Computed values

According to B3LYP-D4/C-PCM with no outer waters, the aqueous [B(C3H2O4)(OH)2]⁻ ion (tetrahedral, singlet, ligand bound by 2 carboxyl O; ligand, in any protonation state: malonate) has a highest harmonic wavenumber of 3822 cm-1.
At the B3LYP-D4/C-PCM with no outer waters level, the [TaOF5]²⁻ dianion in the aqueous phase (octahedral, singlet) shows a highest harmonic wavenumber of 844 cm-1.
According to B3LYP-D4/C-PCM with no outer waters, the aqueous [Ge(C3H2O4)(OH)3(H2O)]⁻ ion (distorted octahedral, singlet, ligand bound by 2 carboxyl O; ligand, in any protonation state: malonate) has a highest harmonic wavenumber of 3822 cm-1.
At the B3LYP-D4/C-PCM with no outer waters level, the aqueous [Zr(O2)(OH)3(H2O)]⁻ ion (roughly trigonal prismatic, singlet, ligand bound by 2 O; ligand, in any protonation state: peroxide) shows a highest harmonic wavenumber of 3834 cm-1.
At the B3LYP-D4/C-PCM with no outer waters level, the aqueous [Cu(OH)4]⁻ ion (square planar, singlet) shows a highest harmonic wavenumber of 3782 cm-1.
At the B3LYP-D4/C-PCM with no outer waters level, [Fe(NO3)(H2O)5]²⁺(aq) (pentagonal bipyramidal, sextet, ligand bound by 2 O; ligand, in any protonation state: nitrate) shows a highest harmonic wavenumber of 3805 cm-1.
According to B3LYP-D4/C-PCM with no outer waters, aqueous [MnO3(OH)] (tetrahedral, singlet) has a highest harmonic wavenumber of 3662 cm-1.
At the B3LYP-D4/C-PCM with no outer waters level, the aqueous [Au(SO3)(H2O)]⁻ ion (linear, singlet, ligand bound by 1 S; ligand, in any protonation state: sulfite) shows a highest harmonic wavenumber of 3791 cm-1.
According to B3LYP-D4/C-PCM with no outer waters, aqueous C2H2O3²⁻ (singlet; ligand, in any protonation state: glycolate) has a highest harmonic wavenumber of 2829 cm-1.
According to B3LYP-D4/C-PCM with no outer waters, the aqueous [RuO4(OH)]⁻ ion (distorted trigonal bipyramidal, singlet) has a highest harmonic wavenumber of 3787 cm-1.
According to B3LYP-D4/C-PCM with no outer waters, the aqueous [NbO(C6H4O2)(OH)2(H2O)]⁻ ion (distorted octahedral, singlet, ligand bound by 2 phenolic O; ligand, in any protonation state: catecholate) has a highest harmonic wavenumber of 3839 cm-1.
According to B3LYP-D4/C-PCM with no outer waters, the [MoO2(C6H5O)(OH)(H2O)2] species in an aqueous medium (distorted octahedral, singlet, ligand bound by 1 phenolic O; ligand, in any protonation state: phenolate) has a highest harmonic wavenumber of 3836 cm-1.